First-principles data

Crystal	Symmetry	Case	Method	Remark	Result
Ti$_{2}$S$_{2}$SeTe	Pm	-	rVV10	-	formation enthalpy -1.02 eV per atom
CoRuV$_{6}$	Pm$\bar{3}$	+0.5% uniaxial deformation along [001]	PBEsol	-	V/N 12.7 A^3/atom
K2VCl3F	Immm	spins alternating (110) planes	optB88-vdW	-	V/N 22.8 A^3/atom
CdMgSe$_{2}$	Amm2	at the lattice parameters of MgCdTe$_{2}$	HSE06	-	θ$_{D}$ from the mean sound velocity 175.8 K
AgAu$_{8}$	I4/mmm	-	PET-OMat-S (machine-learned potential)	without LO-TO splitting	ω$_{max}$(Γ) 136 cm^-1
PdPt$_{2}$Fe$_{2}$Mn	P4/mmm	-	AM05	-	net magnetic moment μ 1.75 μ_B/atom
stannite-type ZnCu$_{2}$SiTe$_{4}$	-	-1.5% uniaxial deformation along [110]	r2SCAN	-	V/N 26.4 A^3/atom
IrCuZn6	Pmm2	-	PBEsol	-	lowest zone-center optical phonon frequency (negative if imaginary) 85.66 cm^-1
Cu3Au-type Ir$_{3}$Ti	-	at p = 8 GPa	PBEsol+DMFT	-	largest persistent d-electron local moment in the paramagnet 0.035 μ_B; largest instantaneous d-shell moment m$_{inst}$ 1.568 μ_B; quasi-particle mass in units of the bare band mass 1.014
LiCoN	Pmn21	+4.5% biaxial strain in the (010) plane	PBEsol+DMFT	-	largest persistent d-electron local moment in the paramagnet 0.361 μ_B; largest instantaneous d-shell moment m$_{inst}$ 1.621 μ_B; quasi-particle mass in units of the bare band mass 1.555
K4Cd4As2BiSb	I4mm	-	HSE06	-	electron effective mass 0.08 mₑ
C$_{5}$H$_{6}$IN$_{3}$O$_{2}$	P2$_{1}$2$_{1}$2$_{1}$	at p = 2 GPa	LDA	-	electron effective mass 3.44 mₑ
Sc$_{2}$SbAs	R$\bar{3}$m	-	HSE06	doubtful: it includes the strain energy of another functional's geometry	formation enthalpy -1.35 eV per atom
B$_{5}$N$_{3}$PAs	Imm2	-	r2SCAN	-	length of lattice vector a 2.865 Å; b 2.877 Å; c-axis length 20.23 Å; ρ 4.022 g/cm3; mean nearest-neighbour (NN) spacing 1.730 Å
Cu₂CdPbTe₄	No. 121	-	r2SCAN	-	average DOS within approximately ±0.2 eV of the Fermi level 0.211 states/eV per atom
Mn$_{2}$VZrHf$_{2}$Si$_{4}$	Cm	+2.4% uniaxial deformation along [010]	HISS+SOC	-	calculated bandgap energy 0.00 eV